Task: estimate the DD-RSH-CAM result for Pd on the Al site (PdAl) in cubic AlP.
Answer: emission FWHM at room temperature for electron capture in charge state 0 0.30 eV

Task: estimate the HSE06 result for a Ta interstitial (Ta_i) in clausthalite (PbSe) (remark: a lower state may be missing; an unsure finite-size correction; this method missed its lab check on levels).
Answer: spectral width of the emission at room temperature (h⁺ capture, initial q = +4) 0.19 eV

Task: estimate the HSE06 result for a Bi dopant on an Al site in monoclinic Al₇BN₈ in Cm (ordered-alloy cell, site 4b, N coordination number 4, mean interatomic distance to these N atoms 1.88 Å).
Answer: emission FWHM at room temperature for electron capture in charge state +1 0.65 eV

Task: estimate the DD-RSH-CAM result for Rh on the Ge site (RhGe) in ordered GeSe0.25S0.75 in P-1 (at the 2i position of the ordered alloy, a site surrounded by 2 S and 1 Se atoms at 2.48 Å on average) (remark: a lower state may be missing).
Answer: spectral width of the emission at room temperature (h⁺ capture, initial q = -1) 0.33 eV

Task: estimate the DD-RSH-CAM result for Br on the F site (BrF) in orthorhombic YF3 in Pnma (occupying the 4c position, with site-to-neighbor distances to 3 Y and 8 F averaging 2.63 Å) (remark: a charge may not be stable).
Answer: emission FWHM at room temperature for electron capture in charge state +1 0.76 eV

Q: What does DD-RSH-CAM give for Bi on the Mg site (BiMg) in Al2MgO4 spinel in Fd-3m?
A: The emission FWHM at room temperature for electron capture in charge state +2 is 0.80 eV.

Q: What does HSE06 give for Mo on the Ti site (MoTi) in rhombohedral TiBaO3 in R3m?
A: The spectral width of the emission at room temperature (h⁺ capture, initial q = +1) is 0.72 eV.

Q: What does DD-RSH-CAM give for a Ti interstitial (Ti_i) in ordered Ga0.875Al0.125As in F-43m (ordered phase of the alloy) (remark: a lower state may be missing; this method missed its lab check on levels)?
A: The emission FWHM at room temperature for electron capture in charge state +2 is 0.21 eV.

Task: estimate the DD-RSH-CAM result for Co on the Ga site (CoGa) in ordered Ga0.75Al0.25P in P-43m (ordered phase of the alloy) (remark: this method missed its lab check on levels).
Answer: emission FWHM at room temperature for electron capture in charge state 0 0.20 eV

Task: estimate the HSE06 result for vanadium on the Al site in ordered AlSb0.5As0.5 in P-4m2 (ordered phase of the alloy) (remark: this method missed its lab check on levels).
Answer: spectral width of the emission at room temperature (h⁺ capture, initial q = -1) 0.25 eV

Q: What does DD-RSH-CAM give for vanadium on the B site in BN in F-43m (remark: this method missed its lab check on levels)?
A: The emission FWHM at room temperature for electron capture in charge state +1 is 0.65 eV.

Task: estimate the DD-RSH-CAM result for K on Ta's site in Ta3N5 in Cmcm (on the 8f site with 6 N neighbours at a mean 2.09 Å) (remark: a charge may not be stable).
Answer: emission FWHM at room temperature for electron capture in charge state +3 0.56 eV